Simulation summary

Cr6AlP (No. 200), neutral Al vacancy (VAl), pure-element reservoirs, 32-atom supercell | LAK (remark: doubtful: it includes the strain energy of another functional's geometry) | E_form: 2.76 eV
SnGe3 (Imm2), (110) surface, 11.9 Å film, hydrogen-capped | r2SCAN+SOC | valence band maximum below the vacuum level: 4.46 eV
Ba3AlN3 (P63/m) | DFT (PBEsol) | E_form: -0.78 eV/atom
Sr2LaYO8 (No. 8) | DFT (PBEsol) | average nearest-neighbor distance around La (CN = 4): 2.324 Å | average nearest-neighbor distance around Y (CN = 4): 2.212 Å
CaSc4Zn5 (P4/mmm), (101) surface, 6.6 Å film | DFT-LDA | average DOS within approximately ±0.2 eV of the Fermi level: 1.176 states/eV per atom
cubic Laves phase YbFe2 (No. 227), neutral Yb vacancy (VYb), 24-atom supercell | PBEsol+SOC (remark: 4f moments left out) | total spin magnetic moment of the cell: 35.6 μB | largest on-site spin moment: 2.322 μB | maximum absolute local orbital moment: 0.057 μB
ZrNbNO3 (No. 4), (100)-oriented surface, 14.9 Å thin film | WC (remark: doubtful: it includes the strain energy of another functional's geometry) | specific surface energy: 1.36 J m⁻²
CaCo5Zn7 (No. 5) | DFT (r2SCAN) | average DOS within approximately ±0.4 eV of the Fermi level: 0.448 states/eV per atom | spin polarisation near the Fermi level: -20.15 % | largest on-site spin moment: 1.801 μB
MgTiZn6 (P4/mmm), neutral Mg-on-Ti antisite, 32-atom cell, from the pure elements | PET-MAD-S 1.6 (machine-learned potential) | E_form: 0.88 eV
ZrIrGa5 (P4/mmm), neutral Ir-on-Ga antisite (12-fold site), 28-atom cell, from the pure elements | DFT (r2SCAN) | E_form: -2.03 eV
SrPdTe (No. 109), (110)-oriented surface, 18.8 Å thin film | hybrid DFT (HSE06) | calculated smallest direct gap: 0.977 eV
Sr2LaRh (R3m), (11-20) surface, 10.4 Å film | DFT (PBEsol) | average DOS within approximately ±0.2 eV of the Fermi level: 0.857 states/eV per atom
Al3PAs2 (No. 44), Ti on the Al site (TiAl) (next to 2 As and 2 P), 1 in every 15 substituted | DFT-LDA | calculated widest band gap in the vicinity of the Fermi level: 1.075 eV | calculated energy gap between occupied and unoccupied states: 0.000 eV
YCoAl5 (No. 123), neutral Al on the Co site (AlCo), pure-element reservoirs, 28-atom supercell | hybrid DFT (HSE06) (remark: doubtful: it includes the strain energy of another functional's geometry) | E_form: 2.06 eV
Zn7S4Se3 (No. 146), I on the Se site (ISe), 1 in every 6 substituted | DFT (PBEsol) | calculated widest band gap in the vicinity of the Fermi level: 1.585 eV | calculated energy gap between occupied and unoccupied states: 0.000 eV
Y5BSe4 (I4/m), Sc substituting for Y (next to 2 B and 4 Se), 1 in 15 | PET-OMAD-S (machine-learned potential) | substitutional energy: 0.49 eV